Crystal & Case & Method & Remark & Result \\
\hline
α-cristobalite SiO2(101) with a single-silanol density of 4.9 nm⁻² & reaction O-H* + SnMe(NMe2)3 → O-SnMe(NMe2)2* + HNMe2 (first ligand exchange), simulation box cross-sectional area: 1.63 nm2 & r²SCAN+rVV10 & this method missed its lab check on barriers; a barrierless path may exist & reaction barrier with respect to the adsorbed initial state 0.04 eV; ETS relative to the separated reactants -1.31 eV; ΔE‡_rev (adsorbed products → TS) 0.72 eV; largest energy rise from any state to any later state along the reaction coordinate, including product desorption 0.63 eV \\
diamond (space group Fd-3m) doped with 1.56 at.% substitutional arsenic on carbon sites (2.8×10²¹ atoms/cm³) & periodic neutral impurities, r2SCAN lattice of the undoped host, spin-orbit coupling neglected & TASK on r²SCAN geometries & the same calculation in HSE06 missed its lab check & optical effective mass of electrons m*_opt 0.422 m_0; unscreened plasma frequency 3.01 eV \\